Within PBEsol on r2SCAN geometries, Pd at an Ti site in a-TiSi (sample mean, one value per site) (remark: not checked against measurements; a learned potential made the glass; some hops differ from the host atom's; other atoms move most in some hops; sites were chosen for an easy hop of the host's atom) is found to have an activation energy offset from titanium self-diffusion by vacancy hopping (migration energy difference minus vacancy binding energy) of -0.50 eV. Within PBEsol on r2SCAN geometries, B at an Ti site in a-TiB₂ (sample mean, one value per site) (remark: not checked against measurements; a learned potential made the glass; some hops don't start from their lowest state; some hops differ from the host atom's; some hops end in hardly any well; only 2 sites gave a value; sites were chosen for an easy hop of the host's atom) is found to have an activation energy offset from titanium self-diffusion by vacancy hopping (migration energy difference minus vacancy binding energy) of -1.00 eV.